Simulation summary

We ran r²SCANh on InAl3Sb2As2 (space group R3m) ((0001)-plane biaxial strain: -0.75%) and found that its calculated E_gap is 0.6 eV.
We ran rVV10 on C5FeO5 (space group C2/c) (1 GPa) and found that its calculated E_gap is 3.3 eV.
We ran PBEsol+DMFT on IrCo2RuSi4 (space group Pmmm) and found that its calculated E_gap is 0.0 eV.
We ran PBEsol on RbAlBiH (space group P3m1) and found that its calculated E_gap is 0.6 eV.
We ran PBEsol on Ti3VB4 (space group Cm) and found that its calculated E_gap is 0.0 eV.
When Na3K3Zn2NiO6 (space group P31m) is calculated with HSE06, the calculated E_gap is 0.0 eV.
We ran HSEsol on C3H12GaN (space group R3m) (2 GPa) and found that its calculated E_gap is 6.6 eV.
We ran HSEsol+SOC on CaPt2As (space group I-42d) (in the unit cell of BaPt2As) and found that its calculated E_gap is 0.0 eV.
When La5Sb4As (space group Immm) is calculated with r2SCAN, the calculated E_gap is 0.0 eV.
We ran SCAN on HfFe6Ge6 (space group P6/mmm) and found that its calculated E_gap is 0.0 eV.
We ran PBE0 on Cd5SSeTe3 (space group Cm) (+3% biaxial strain in the (001) plane) and found that its calculated E_gap is 1.8 eV.
We ran LDA (VWN) on GaNi2Al (space group Fm-3m) and found that its calculated E_gap is 0.0 eV.